Computed values

CoPdSi (P4/nmm), (100) surface, 3.5 Å film | HSE06 | density of electronic states g(E) within roughly 0.2 eV on either side of the Fermi level: 0.399 states/eV per atom | spin polarisation of the electronic states near the Fermi level: -14.97 % | max. atomic spin moment ms: 1.876 Bohr magnetons
LaMn2GeSi (#107) | PBEsol | density of electronic states g(E) within roughly 0.2 eV on either side of the Fermi level: 0.639 states/eV per atom | spin polarisation of the electronic states near the Fermi level: -10.45 % | Voigt–Reuss–Hill shear modulus: 64.84 GPa | E_Hill: 163.8 GPa | second-order elastic constant C11: 177.4 GPa | second-order elastic constant C12: 103.8 GPa
Ca2GeP2 (100) surface (#36), d_slab = 3.8 Å | PBEsol+D3(BJ) | calculated minimum direct band gap: 1.168 eV
NiAgAl2 (P4/mmm), neutral Ni-on-Al antisite, 32-atom cell, from the pure elements | PET-OMat-S (machine-learned potential) | defect formation enthalpy ΔHf: 0.1 eV
InCu3Ga4O8 (#25), Si substitutional on Ga (site 1 of 2), site fraction 1/8 | MACE-MPA-0 (machine-learned potential) | ΔE_sub: -1.4 eV
BaSnNb2O8 (#12) | r2SCAN | E_f: -2.7 eV/atom
Pd4Ga3Ge (#146) | r²SCAN+SOC | density of electronic states g(E) within roughly 0.4 eV on either side of the Fermi level: 0.227 states/eV per atom
Nb3W4 (R-3m), (10-11) surface, 7.7 Å film | WC | density of electronic states g(E) within roughly 0.2 eV on either side of the Fermi level: 0.893 states/eV per atom
Y2Rh3Cu (#166) | PBEsol | second-order elastic constant C33: 245.6 GPa | second-order elastic constant C44: 42.00 GPa | Hill-averaged Poisson ratio: 0.343
ScPdIn2 (C2/m), (110) surface, 9.0 Å film | HSE12 | density of electronic states g(E) within roughly 0.2 eV on either side of the Fermi level: 0.413 states/eV per atom
CsI4 (001) surface (#14), d_slab = 5.1 Å | PBEsol | conduction band minimum below the vacuum level: 3.8 eV
Zr3CrAl2C2 (P3m1), Fe substituting for Cr, 1 in 4 | PBEsol | density of electronic states g(E) within roughly 0.4 eV on either side of the Fermi level: 0.509 states/eV per atom | spin polarisation of the electronic states near the Fermi level: -1.07 % | net magnetic moment of the simulation cell (spin only): 4.153 Bohr magnetons | max. atomic spin moment ms: 1.195 Bohr magnetons